DFT results

Within r²SCAN, Hf-site Mg near the a-HfO2/a-SiO2 interface (layer: amorphous SiO2, distance from interface 2: 0.2 Å, bonded atoms: 7 O) (remark: one site in one model; includes a wider rearrangement of the stack; involves a charge at which the stack's own anions bond to each other; not converged with the cell's size; the same calculation in HSE06 missed its lab check) is found to have an effective U for charge state -1 of -0.60 eV.

One H2 molecule in vitreous Y2Si2O7 (at one cell's bottleneck, in a ring of 3 Y, 3 Si and 6 O atoms, centred 1.97 Å from the nearest atom of the undisturbed glass, closest contact H to O 1.90 Å, at the transition state) was studied in r²SCAN+rVV10 (remark: a learned potential made the glass), where its atoms-in-molecules (AIM) net molecular charge equals -0.02 e, its intramolecular bond length equals 0.740 Å, its maximum atomic displacement of the glass equals 0.24 Å and its host strain energy equals 0.26 eV.